Compound & Symmetry & System & observed & Theory & Remark & Work function φ [eV] \\
\hline
RuCuAl$_4$ & P4/nmm & (100) slab, film 4.1 angstroms in thickness & - & WC & - & 4.25 \\
face-centered cubic Ir & - & (001) slab, film 9.6 angstroms in thickness & work function 5.67 eV (fcc, single crystal, (001) face) & GGA-PBEsol & - & 5.69 \\
YFeNiSi$_2$ & I$\bar{4}$m2 & (100) slab, film 5.8 angstroms in thickness & - & RPBE & doubtful & 3.72 \\
W2MoSi6 & Fmmm & (100) surface, 6.8 Å film & - & GGA-PBEsol & - & 4.37 \\
NiAs-type TiS & - & (10$\bar{1}$0) slab, film 11.3 angstroms in thickness & - & r²SCAN & - & 3.97 \\
C11b WSi$_2$ & - & (110) slab, film 9.0 angstroms in thickness & WSi2 (I4/mmm): work function 4.7 eV (approximate mid-value of reported values) & LDA & - & 4.57 \\
Ca2SnGe & - & (010) film, about 9 Å thick (on the ordered crystal's own axes), with Ba for the outermost Ca & - & r²SCAN & - & 2.85 \\
AgSe & C2/c & (010) slab, film 6.2 angstroms in thickness & - & LDA & - & 5.16 \\
NiCdSb4 & P21/c & (001) face, t_film = 13.3 Å & - & GGA-PBE & - & 4.12 \\
Li$_2$MgPb & P6$_3$/mmc & (0001) slab, film 13.0 angstroms in thickness & - & GGA-PBEsol & doubtful: the k-mesh, or the interpolation on it, may be too coarse & 2.86 \\
body-centered cubic Ra & - & (110) slab, film 14.3 angstroms in thickness & - & r²SCAN & - & 2.31 \\
YAl$_2$Ge$_2$ & P$\bar{3}$m1 & (11$\bar{2}$0) slab, film 8.5 angstroms in thickness & - & revPBE & - & 3.87 \\